r2SCAN+U shifted to the HSE06 gap gives monoclinic CsMo<sub>2</sub>O<sub>2</sub>(PO<sub>4</sub>)(P<sub>2</sub>O<sub>7</sub>) [P2/c, no. 13] an onset of direct absorption at 1 per μm of 3.19 eV, a calculated onset above band gap of 0.07 eV, an onset of direct absorption at 10 per μm of 4.60 eV, a direct absorption at 589 nm of 0.00 per μm and an efficiency of an ideal solar cell 0.5 μm thick by direct absorption of 2.0 %.
r2SCAN+rVV10 shifted to the HSE06 gap predicts that C6H6LiNO4 [P2_1/c, no. 14] has an onset of direct absorption at 1 per μm of 3.95 eV, a calculated onset above band gap of 0.13 eV, an onset of direct absorption at 10 per μm of 4.02 eV, a direct absorption at 589 nm of 0.00 per μm and an efficiency of an ideal solar cell 0.5 μm thick by direct absorption of 0.0 %.
r2SCAN shifted to the HSE06 gap gives Cs4EuMg3F12 [R-3m] an onset of direct absorption at 1 per μm of 4.30 eV, a calculated onset above band gap of 1.20 eV, an onset of direct absorption at 10 per μm of 4.56 eV, a direct absorption at 589 nm of 0.00 per μm and an efficiency of an ideal solar cell 0.5 μm thick by direct absorption of 0.1 %.
r2SCAN+U+rVV10 shifted to the HSE06 gap gives C2H6MnO6 [P21/c] an onset of direct absorption at 1 per μm of 5.12 eV, a calculated onset above band gap of 0.06 eV, an onset of direct absorption at 10 per μm of 6.86 eV, a direct absorption at 589 nm of 0.00 per μm and an efficiency of an ideal solar cell 0.5 μm thick by direct absorption of 0.0 %.
r2SCAN+rVV10 shifted to the HSE06 gap gives C7H14Cl2O3 [Pmn21] an onset of direct absorption at 1 per μm of 7.20 eV, a calculated onset above band gap of 0.77 eV, an onset of direct absorption at 10 per μm of 7.70 eV, a direct absorption at 589 nm of 0.00 per μm and an efficiency of an ideal solar cell 0.5 μm thick by direct absorption of 0.0 %.
r2SCAN shifted to the HSE06 gap predicts that monoclinic Sr<sub>2</sub>HfSnO<sub>6</sub> [P2<sub>1</sub>/c, no. 14] has an onset of direct absorption at 1 per μm of 6.26 eV, a calculated onset above band gap of 0.30 eV, an onset of direct absorption at 10 per μm of 6.69 eV, a direct absorption at 589 nm of 0.00 per μm and an efficiency of an ideal solar cell 0.5 μm thick by direct absorption of 0.0 %.
r2SCAN+rVV10 shifted to the HSE06 gap gives monoclinic RbKGeS<sub>3</sub> [C2/m, no. 12] an onset of direct absorption at 1 per μm of 3.66 eV, a calculated onset above band gap of 0.37 eV, an onset of direct absorption at 10 per μm of 4.41 eV, a direct absorption at 589 nm of 0.00 per μm and an efficiency of an ideal solar cell 0.5 μm thick by direct absorption of 0.6 %.
r2SCAN+rVV10 shifted to the HSE06 gap predicts that MnB12H12 [C2/m] has an onset of direct absorption at 1 per μm of 5.15 eV, a calculated onset above band gap of 0.16 eV, an onset of direct absorption at 10 per μm of 5.45 eV, a direct absorption at 589 nm of 0.00 per μm and an efficiency of an ideal solar cell 0.5 μm thick by direct absorption of 0.0 %.
r2SCAN+rVV10 shifted to the HSE06 gap predicts that trigonal Er<sub>2</sub>H<sub>2</sub>I<sub>3</sub>Cl [P3m1, no. 156] (remark: 4f levels left out) has an onset of direct absorption at 1 per μm of 4.19 eV, a calculated onset above band gap of 0.22 eV, an onset of direct absorption at 10 per μm of 4.39 eV, a direct absorption at 589 nm of 0.00 per μm and an efficiency of an ideal solar cell 0.5 μm thick by direct absorption of 0.0 %.
r2SCAN shifted to the HSE06 gap predicts that trigonal GdDyCu<sub>2</sub>O<sub>4</sub> [P-3m1, no. 164] (remark: 4f levels left out) has an onset of direct absorption at 1 per μm of 4.03 eV, a calculated onset above band gap of 0.11 eV, an onset of direct absorption at 10 per μm of 4.07 eV, a direct absorption at 589 nm of 0.00 per μm and an efficiency of an ideal solar cell 0.5 μm thick by direct absorption of 0.0 %.
r2SCAN+U shifted to the HSE06 gap gives rhombohedral CoThF<sub>6</sub> [R-3, no. 148] an onset of direct absorption at 1 per μm of 6.27 eV, a calculated onset above band gap of 1.08 eV, an onset of direct absorption at 10 per μm of 7.28 eV, a direct absorption at 589 nm of 0.00 per μm and an efficiency of an ideal solar cell 0.5 μm thick by direct absorption of 0.0 %.
r2SCAN shifted to the HSE06 gap predicts that CsCaRhF6 [Imma] has an onset of direct absorption at 1 per μm of 3.62 eV, a calculated onset above band gap of 0.26 eV, an onset of direct absorption at 10 per μm of 3.90 eV, a direct absorption at 589 nm of 0.00 per μm and an efficiency of an ideal solar cell 0.5 μm thick by direct absorption of 0.7 %.
r2SCAN+rVV10 shifted to the HSE06 gap predicts that monoclinic CsTb<sub>5</sub>S<sub>8</sub> [C2/m, no. 12] (remark: 4f levels left out) has an onset of direct absorption at 1 per μm of 3.23 eV, a calculated onset above band gap of 0.25 eV, an onset of direct absorption at 10 per μm of 3.73 eV, a direct absorption at 589 nm of 0.00 per μm and an efficiency of an ideal solar cell 0.5 μm thick by direct absorption of 2.1 %.
r2SCAN shifted to the HSE06 gap predicts that monoclinic Pb<sub>2</sub>In(PO<sub>4</sub>)(P<sub>2</sub>O<sub>7</sub>) [P2<sub>1</sub>/c, no. 14] has an onset of direct absorption at 1 per μm of 5.84 eV, a calculated onset above band gap of 0.10 eV, an onset of direct absorption at 10 per μm of 6.19 eV, a direct absorption at 589 nm of 0.00 per μm and an efficiency of an ideal solar cell 0.5 μm thick by direct absorption of 0.0 %.
r2SCAN shifted to the HSE06 gap predicts that triclinic Rb<sub>2</sub>U<sub>3</sub>O<sub>8</sub>(IO<sub>3</sub>)<sub>4</sub> [P-1, no. 2] has an onset of direct absorption at 1 per μm of 4.10 eV, a calculated onset above band gap of 0.04 eV, an onset of direct absorption at 10 per μm of 4.67 eV, a direct absorption at 589 nm of 0.00 per μm and an efficiency of an ideal solar cell 0.5 μm thick by direct absorption of 0.0 %.
r2SCAN+rVV10 shifted to the HSE06 gap gives triclinic C<sub>7</sub>H<sub>12</sub>N<sub>2</sub>O<sub>3</sub> [P-1, no. 2] an onset of direct absorption at 1 per μm of 5.89 eV, a calculated onset above band gap of 0.23 eV, an onset of direct absorption at 10 per μm of 6.48 eV, a direct absorption at 589 nm of 0.00 per μm and an efficiency of an ideal solar cell 0.5 μm thick by direct absorption of 0.0 %.